Calculated properties

## Mg solute at the Σ5 (210)[001] STGB in bcc W, substituting for W, 1.11 solute atoms per nm²
r2SCAN + Landauer transport results
remark: this method missed its lab check on pure metals' clean boundaries; may not be converged
increase in resistance-area product over the clean boundary: 0.11 fΩ m²
resistance–area product (RA): 1.53 fΩ m²
average electron reflection coefficient: 56.6 %
Landauer conductance per unit area: 0.3701 ×10¹⁵ S/m²